| crystal | system | method | remark | result |
|---|---|---|---|---|
| Ge(111):Cl (1 ML Cl on the top Ge atoms) after adsorption of 2.4 O per nm² | lateral cell area of 1.25 nm² | r2SCAN+rVV10 | a rebuilt layer, which a real surface needn't reach; from a provisional projection | pre-modification mean ICOHP of the Ge-Ge back bonds that survive, at surface Ge that becomes bonded to 1 added O -5.27 eV; final-state average ICOHP of the unbroken back bonds to Ge of surface Ge atoms having 1 added O neighbors -5.42 eV |
| Si0.5Ge0.5(100)-(2×1), with one H on each dimer atom, after replacing 0.8 H per nm² by F | 1.23 nm² cell | r2SCAN+rVV10 | from a provisional projection; one random arrangement of the alloy | mean ICOHP of the intact Si–Ge back bonds before modification, for surface Si bonded to 1 F of the added atoms -5.31 eV; mean ICOHP of remaining silicon–germanium back bonds after the modification at surface Si attached to 1 added F -5.43 eV |